Simulation summary

AgCu2 (11-20) surface (P-3m1, No. 164), 4.0 Å film by PBEsol → surface energy 1.46 J/m²
B2 CsBr (110) surface, 15.0 Å film by PBEsol → surface energy 0.15 J/m²
InAlAsSb (P3m1), (11-20) surface, 13.0 Å film by r²SCAN → surface energy 0.53 J/m²
Pt2Si3 (0001) surface (P6_3/mmc, No. 194), 12.0 Å film by PBE (remark: doubtful: it includes the strain energy of another functional's geometry) → surface energy 1.15 J/m²